Calculated properties

oxidative addition reaction Pt(PF3)3 + H2 → PtH2(PF3)3 in the gas phase | PBE0-D3(BJ)//ωB97X-D3(BJ) (remark: the same calculation in ωB97M-V missed its lab check on transition metals' reaction enthalpies; the path may end in a higher isomer of the product) | reaction enthalpy at 298 K -16.7 kJ/mol
melt-quenched amorphous InGaZnO4 (quench rate 270 K/ps), O atom (bonded to 1 In, 1 Ga and 2 Zn; 3.61 Å from the defect) at an O vacancy holding one H (charge -1; as H on metal; the missing O was bonded to 1 In, 1 Ga and 2 Zn; nearest metals Ga at 1.9 Å, Zn at 2.4 Å, Zn at 2.5 Å, In at 2.9 Å and Ga at 3.4 Å) | DFT-r2SCAN (remark: not checked against measurements; a learned potential made the glass; it may ionize in a larger cell; metals trap two of the electrons, and in HSE06 such forms are almost never as stable as charge +1; without the cell's charged background, about 0.2 eV higher per unit of positive charge; with the core hole its sign may differ) | initial-state O 1s binding-energy shift (relative to its element's mean in the defect-free film) 0.35 eV | initial-state O 1s binding-energy shift (relative to the same atom without the defect) 0.08 eV
aqueous cleavage of the Zr-O bond of Zr(OH)3-OSi(OH)3 (a cluster model of a silicate of Zr) by water, hydrolysis pathway, in pure water, 3 extra water molecules treated explicitly | B3LYP-D4/C-PCM (remark: this method missed its lab check; the metal has fewer neighbors than in many solids, so may react far more easily than its film; the metal may hold too few waters; ωB97M-V's barriers on metals are below measured ones; forms with a further bridge, which can be much lower, were left out) | Gibbs energy rise at 25 °C (between the two points that set ωB97M-V's barrier) 49.8 kJ/mol
AlNi (Pm-3m), step along [011] on the Al-terminated (100) surface, unreconstructed, one layer high, from the vicinal (3 -1 1) surface with terraces 6.1 Å wide, lowest-energy edge termination in PBEsol at midway chemical potentials, whose least coordinated atom is Al with 7 neighbours, with 1 fewer Al atom per period than the crystal and its terraces would have, for the Ni atom with 12 neighbours within 2.98 Å | DFT-PBEsol | outward displacement from the bulk site (normal to the vicinal surface) 0.06 Å | mean change in its bond lengths from the bulk -0.4 % | centre of its occupied d states (relative to the Fermi level) -2.28 eV
α-quartz SiO2 (P3221), Zr on Si's site, charge -1, spin 1/2, about C2 symmetry, nucleus: Si with 4 O at 1.58 to 1.63 Å, 3.21 Å from the atom with the most spin, mean of 2 alike | r²SCAN on HSE06 geometries (remark: a lower, rearranged state exists; the isotropic part lacks core polarization) | isotropic ²⁹Si hyperfine coupling a 2.42 MHz | axial ²⁹Si hyperfine coupling b (A∥ = a + 2b) 0.32 MHz
bixbyite In2O3, N at the O position, charge state +3, 2 unpaired electrons, off-center N, free-carrier scattering neglected | r²SCAN + T-matrix and Boltzmann transport (remark: this method missed its lab check on dopants that give free carriers; the defect's scattering is probably a little low; leaves out scattering by the defect's spin or reorientation; rough, as an atom is too loosely held to be harmonic) | lattice thermal conductivity at 300 K (1e17 defects/cm³) 13.4 W/(m K) | lattice thermal conductivity at 300 K (1e18 defects/cm³) 13.3 W/(m K) | lattice thermal conductivity at 300 K (1e19 defects/cm³) 12.3 W/(m K) | lattice thermal conductivity at 300 K (1e20 defects/cm³) 8.41 W/(m K)
O/HfN(100) adlayer system with atomic O on the mixed Hf/N termination, slab cell with a surface area of 1.03 nm² | optB88-vdW//rev-vdW-DF2 (remark: not checked against measurements; the program warned about an electronic state) | mean formation energy per adsorbate (1.0 per nm², against O2(g)) -3.72 eV
oxygen vacancy in amorphous indium–gallium–zinc oxide (In:Ga:Zn atomic ratio 10:1:1), model 3 (177 atoms/cell), Fermi level at E_C, reservoir ½O2 | DD-PBE0 (remark: a learned potential made the glass; not checked against measurements) | formation energy at the most stable site (charge 0) 2.29 eV
B1 TiC, interstitial N, in the lowest-lying minimum on its diffusion path | DFT-r2SCAN (remark: a rival form or path lies close; not checked against measurements) | relaxation volume 6.3 Å³
2H-WSe2, pair made of N at the Se position and Nb at the W position, 2H, expt. lattice constants, q = 0, Cs defect symmetry | DFT-HSE06 | mean distance from N to 2 W neighbours (for the defect's N) 1.980 Å
a free-standing (-101) film of 8 cation layers cut from monoclinic (P21/c) HfO2, bare | r²SCAN+rVV10 (remark: this method missed its lab check) | change from the bulk in the spacing between cation layers 1 and 2 (counted from the surface, mean of both faces) -9.2 % | change from the bulk in the spacing between cation layers 2 and 3 (counted from the surface, mean of both faces) -0.8 % | change from the bulk in the spacing between cation layers 3 and 4 (counted from the surface, mean of both faces) 0.8 % | change from the bulk in the spacing between cation layers 4 and 5 (counted from the surface, mean of both faces) -1.3 %
surface reaction CH3CNCH(ads) + O(ads) → CH2CNCH(ads) + OH(ads) on Ir(111) | optB88-vdW//rev-vdW-DF2 (remark: not checked against measurements) | reaction energy (each species adsorbed separately) 0.25 eV
the gas-phase reaction SnCl3(OtBu) → SnCl3(OH) + Me2C=CH2 | transition-state theory on r²SCAN-D4//PBE0-D3(BJ) (remark: not checked against measurements) | log10 of the high-pressure rate constant in s⁻¹ (200 °C) -6.6 | log10 of the high-pressure rate constant in s⁻¹ (300 °C) -2.9 | log10 of the high-pressure rate constant in s⁻¹ (400 °C) -0.3
CCHC(C)CH(C)O* on Ru(10-11) | rev-vdW-DF2 (remark: this method missed its lab check) | formation energy (against CH4(g), H2O(g) and H2(g)) 6.12 eV
amorphous InGaZnO_x (In/Ga/Zn molar ratio 3/1/1), Zn atom (bonded to 4 O; 3.40 Å from the defect) at an O vacancy holding one H (charge +1; as H on metal; the missing O was bonded to 3 In; nearest metals In at 2.0 Å, In at 2.1 Å, In at 2.2 Å, In at 3.2 Å and Ga at 3.6 Å) | HSE06 on r²SCAN geometries (remark: such values missed their lab check; a learned potential made the glass) | quadrupole coupling C_Q of ⁶⁷Zn 21.5 MHz
gas-phase bond cleavage in CrO2F2⁻ yielding CrO2F + F⁻ | ωB97M-V//ωB97X-D3(BJ) (remark: not checked against measurements; unsure, as CCSD(T) disagrees; the double hybrid and the other functionals disagree) | dissociation energy at 0 K 4.58 eV